Compound  System  Theory  Remark  log₁₀(r(TiSi2(001))/r(HfO2)), T = 150 °C  log₁₀(r(TiSi2(001))/r(HfO2)), T = 250 °C  log₁₀(r(TiSi2(001))/r(HfO2)), T = 350 °C
bare C54-TiSi2(001) versus amorphous HfO2 with 6.7 OH per nm²  initial uptake of tetrakis(dimethylamido)hafnium after the inhibitor bis(dimethylamino)dimethylsilane (100 Pa; a layer with a one-molecule gap in each cell wherever it stays), precursor at 10 Pa  transition-state theory on r²SCAN+rVV10 (no better than guessing on published processes)  this method missed its lab check on sticking probabilities; first steps on ideal surfaces, not a film's selectivity; one patch of a glass that a learned potential made; the slab has a lower form; this approach missed its lab check on selectivity; uptake on HfO2 may be too high; uptake on TiSi2(001) may be too high  0.0  0.0  0.0